DFT results

amorphous InGaZnO4, O atom (bonded to 1 In, 1 Ga and 2 Zn; 3.18 Å from the defect) at an O vacancy (charge 0; the missing O was bonded to 1 Ga and 2 Zn; nearest metals Ga at 1.5 Å, Zn at 1.5 Å, Zn at 2.2 Å, Ga at 3.2 Å and Ga at 3.6 Å); r²SCAN (remark: not checked against measurements; a learned potential made the glass; with the core hole its sign may differ); initial-state O 1s core-level shift (CLS) from the mean O binding energy in the defect-free film -0.01 eV; initial-state O 1s core-level shift (CLS) from the same atom's binding energy in the pristine structure 0.21 eV